According to r2SCAN+U, harmonic, hollandite-type NaMn4O8 has a r2SCAN+U frequency of the lowest zone-center optical mode (imaginary reported as negative) of -75 cm-1, a r2SCAN+U maximum zone-center phonon frequency without the nonanalytic correction of 627 cm-1, a lowest vibrational frequency among modes that double the unit cell (r2SCAN with Hubbard U, negative for an unstable mode) of -21 cm-1, a largest imaginary phonon frequency (r2SCAN+U, reported as negative, 0 if none) of -130 cm-1 and an upper limit of the r²SCAN+U phonon spectrum of 635 cm-1.
At the harmonic phonons (r2SCAN+U, with PBE+U's Born charges) level, cubic Rb2KFeF6 (element: K) shows a r2SCAN+U frequency of the lowest zone-center optical mode (imaginary reported as negative) of -56 cm-1, a r2SCAN+U maximum zone-center phonon frequency without the nonanalytic correction of 539 cm-1, a lowest vibrational frequency among modes that double the unit cell (r2SCAN with Hubbard U, negative for an unstable mode) of -53 cm-1, a largest imaginary phonon frequency (r2SCAN+U, reported as negative, 0 if none) of -56 cm-1 and an upper limit of the r²SCAN+U phonon spectrum of 543 cm-1.
At the harmonic phonons (r2SCAN+U, with PBE+U's Born charges) level, MnB2O4 in I-4, #82 shows a r2SCAN+U frequency of the lowest zone-center optical mode (imaginary reported as negative) of 176 cm-1, a r2SCAN+U maximum zone-center phonon frequency without the nonanalytic correction of 984 cm-1, a lowest vibrational frequency among modes that double the unit cell (r2SCAN with Hubbard U, negative for an unstable mode) of 68 cm-1, a largest imaginary phonon frequency (r2SCAN+U, reported as negative, 0 if none) of 0 cm-1, an upper limit of the r²SCAN+U phonon spectrum of 1157 cm-1 and a r²SCAN+U mean phonon frequency ⟨ω⟩ of 591 cm-1.
According to harmonic phonons (r2SCAN+U, with PBEsol+U's Born charges), triuranium octoxide (U3O8) in Cmmm, #65 has a r2SCAN+U frequency of the lowest zone-center optical mode (imaginary reported as negative) of 44 cm-1, a r2SCAN+U maximum zone-center phonon frequency without the nonanalytic correction of 720 cm-1, a lowest vibrational frequency among modes that double the unit cell (r2SCAN with Hubbard U, negative for an unstable mode) of -18 cm-1, a largest imaginary phonon frequency (r2SCAN+U, reported as negative, 0 if none) of -59 cm-1 and an upper limit of the r²SCAN+U phonon spectrum of 835 cm-1.